Computed values

formula  symmetry  theory  cell volume per atom [A^3/atom]
orthorhombic ScNiSi2  Cmcm  r²SCAN  14.7